Computed values

TaH3Cp adsorbed on Si-terminated TaSi2(10-12) | rev-vdW-DF2 (remark: the surface itself rearranges) | d_min(Ta–Si), adsorbate Ta to surface Si: 2.51 Å | shortest bond from adsorbate Ta to surface Ta: 3.01 Å | d_min(H–Ta), adsorbate H to surface Ta: 1.96 Å | d_min(H–Si), adsorbate H to surface Si: 1.90 Å | r_max(Ta–C), adsorbate-internal bonds: 2.40 Å | longest C-C bond length in the adsorbate: 1.43 Å